DFT results

* θ-CuAl2 symmetric tilt grain boundary (101)[010] with substitutional Ta on Cu sites, solute coverage 1.08 atoms/nm²: r²SCAN (remark: a lower structure of the clean boundary exists) shortest Ta-Al distance 2.60 Å, shortest Ta-Cu distance 3.00 Å, expansion normal to the boundary, relative to the clean one 0.16 Å